Calculated properties

Al₃In₃P₅As (Pmm2), neutral Va_P defect (site 3 of 5), calculated in a cell of 24 atoms by r2SCAN meta-GGA -> theoretical largest Eg near the Fermi energy 0.614 eV, theoretical highest occupied to lowest unoccupied eigenvalue gap 0.000 eV